CH2C(C)CH/Ru(0001) adsorption system; rev-vdW-DF2; q_Bader(ads): -0.85 e; adsorption-induced work function shift Δφ for a surface area of 1.02 nm² per adsorbate: -0.41 eV; highest harmonic vibrational frequency of the adsorbate: 3113 cm⁻¹
CH2NC(CH3)NC/Ni(111) adsorption system; rev-vdW-DF2; q_Bader(ads): -0.63 e; adsorption-induced work function shift Δφ for a surface area of 0.85 nm² per adsorbate: -0.93 eV; highest harmonic vibrational frequency of the adsorbate: 3063 cm⁻¹